Calculated properties

HfI4 adsorbed on a full inhibitor layer of bis(dimethylamino)dimethylsilane (bound by SiMe2(NMe2)2 + H* → SiC4H12N* + C2H7N; 2.1 per nm²), less one molecule per cell, on amorphous SiO2 with 4.1 OH per nm² (1.45 nm² cell, gas at 10 Pa) was studied in transition-state theory on HSE06-D3(BJ)//r2SCAN+rVV10 (remark: not checked against measurements; one patch of a glass that a learned potential made; the reference layer relaxed to a lower form; the slab has a lower form; with estimated vibrations), where its log₁₀ of the equilibrium fractional surface coverage of the undissociated molecule at 250 °C, reactions excluded equals -3.2. Within transition-state theory on r2SCAN+rVV10, (1-ethyl-1,4-cyclohexadiene)(ethylbenzene)ruthenium adsorbed on a full inhibitor layer of butanal (bound by butanal → C4H8O*; 0.9 per nm²) on amorphous Si3N4 with 4.3 NH2 and 4.3 NH per 100 Å² of surface (lateral cell area 1.16 nm², under 10 Pa of gas) (remark: not checked against measurements; one patch of a glass that a learned potential made; the slab has a lower form; with estimated vibrations) is found to have a log₁₀ of the equilibrium fractional surface coverage of the undissociated molecule at 250 °C, reactions excluded of -6.0. (tert-butyl)(dimethylamino)dimethylsilane adsorbed on bare Ru(0001) (1.01 nm² cell, gas at 10 Pa) was studied in transition-state theory on r2SCAN+rVV10, where its log₁₀ of the equilibrium fractional surface coverage of the undissociated molecule at 250 °C, reactions excluded equals -2.7. Within transition-state theory on rev-vdW-DF2//r2SCAN+rVV10, MoO2Cl2 adsorbed on a full inhibitor layer of thiophene (bound by thiophene → C4H3S* + ½ H2; 3.9 per nm²), less one molecule per cell, on pristine TiN(100) (lateral cell area 1.78 nm², under 10 Pa of gas) (remark: not checked against measurements; its electronic state is in doubt; with estimated vibrations) is found to have a log₁₀ of the equilibrium fractional surface coverage of the undissociated molecule at 400 °C, reactions excluded of 0.0. Tetrakis(dimethylamido)molybdenum adsorbed on a full inhibitor layer of (dimethylamino)trimethylsilane (bound by SiMe3(NMe2) → SiC5H14N* + ½ H2; 2.0 per nm²) on W (110), bare (lateral cell area 1.48 nm², under 10 Pa of gas) was studied in transition-state theory on r2SCAN+rVV10 (remark: not checked against measurements; with estimated vibrations), where its log₁₀ of the equilibrium fractional surface coverage of the undissociated molecule at 250 °C, reactions excluded equals -9.9. Within transition-state theory on rev-vdW-DF2//r2SCAN+rVV10, HfCl4 adsorbed on a full inhibitor layer of bis(dimethylamino)dimethylsilane (bound by SiMe2(NMe2)2 + H* → SiC4H12N* + C2H7N; 3.1 per nm²) on a-Ta2O5 slab with 4.7 surface OH per nm² (lateral cell area 1.27 nm², under 10 Pa of gas) (remark: not checked against measurements; one patch of a glass that a learned potential made; the slab has a lower form; with estimated vibrations) is found to have a log₁₀ of the equilibrium fractional surface coverage of the undissociated molecule at 250 °C, reactions excluded of -9.7. Within transition-state theory on optB88-vdW//r2SCAN+rVV10, HfCl4 adsorbed on a full inhibitor layer of butylamine (bound by BuNH2 + OH* → C4H10N* + H2O; 4.2 per nm²), less one molecule per cell, on a-HfO2 slab with 6.7 surface OH per nm² (lateral cell area 1.19 nm², under 10 Pa of gas) (remark: not checked against measurements; one patch of a glass that a learned potential made; with estimated vibrations) is found to have a log₁₀ of the equilibrium fractional surface coverage of the undissociated molecule at 250 °C, reactions excluded of 0.0. Isopropoxodimethylaluminium adsorbed on a full inhibitor layer of acetic acid (bound by AcOH + OH* → C2H3O2* + H2O; 5.4 per nm²) on a-Al2O3 slab with 7.2 surface OH per nm² (lateral cell area 1.11 nm², under 10 Pa of gas) was studied in transition-state theory on rev-vdW-DF2//r2SCAN+rVV10 (remark: not checked against measurements; one patch of a glass that a learned potential made; the reference layer relaxed to a lower form; the slab has a lower form; with estimated vibrations), where its log₁₀ of the equilibrium fractional surface coverage of the undissociated molecule at 250 °C, reactions excluded equals -6.9.